Σ25 (710)[001] symmetric tilt grain boundary in diamond-cubic Si by r²SCAN → shortest Si-Si distance 2.30 Å
surface reaction C2H4_ads → CH2CH_ads + H_ads on TiN(100), N/Ti termination by harmonic transition-state theory on RPBE//rev-vdW-DF2 (remark: the reactant is unbound in this method, so this means little) → log10 of the forward rate constant in s⁻¹ (200 °C) -1.0, log10 of the forward rate constant in s⁻¹ (300 °C) 1.3, log10 of the forward rate constant in s⁻¹ (400 °C) 2.9
BaRu2P2 (I4/mmm, #139), structure optimized with r2SCAN by r2SCAN+SOC → mean Fermi velocity 5.31 ×10⁵ m/s
amorphous In-Zn-O with In:Zn = 1:5, O atom (bonded to 4 Zn; 2.65 Å from the defect) at interstitial H (charge +1; as a hydroxyl; nearest metals Zn at 2.5 Å, Zn at 2.5 Å, Zn at 2.6 Å, Zn at 2.7 Å and Zn at 2.8 Å) by HSE06 on r2SCAN geometries (remark: such values missed their lab check; a learned potential made the glass; includes a lasting rearrangement of the glass) → quadrupole coupling C_Q of ¹⁷O -1.82 MHz